Compound, System, Theory, Remark, "log10 of the reverse rate coefficient in s⁻¹ per surface site at 300 °C, for unit coverages of the reacting species"
the reaction HCl* → Cl* + H* on Rh(100), -, harmonic transition-state theory on r2SCAN+rVV10//rev-vdW-DF2, "the same calculation in rev-vdW-DF2 missed its lab check on barriers; no saddle, as the path falls straight to the products; a reactant or product has no intact minimum", -3.7
reaction Ru(cymene)(chd)* + O* → Ru(cyclo[C(C(CH3)2)CHCHC(CH3)CHCH])(chd)* + OH* on Ru(10-11), "chd: 1,3-cyclohexadiene, cymene: p-cymene", harmonic transition-state theory on rev-vdW-DF2, "this method missed its lab check on barriers; an adsorbate's ring lies on the surface, and has nearly left its metal", -24.9
reaction Cu(P(CH3)3)(Cp)* + H* → Cu(P(CH3)3)* + CpH* on Al/Cu-terminated θ-CuAl2(101), -, harmonic transition-state theory on r2SCAN+rVV10//rev-vdW-DF2, "the same calculation in rev-vdW-DF2 missed its lab check on barriers; only an estimate, as no saddle converged", 2.1
reaction Mo(CH2CHCH2)Cp(CO)2* + H* → MoCp(CO)2* + CH3CHCH2* on Mo(321), -, harmonic transition-state theory on optB88-vdW//rev-vdW-DF2, "the same calculation in rev-vdW-DF2 missed its lab check on barriers; the saddle is only one stage's, and another may be higher; the barrier may be far too high, as the path may not begin at the reactant's lowest pose; DFT didn't follow the whole path", -0.6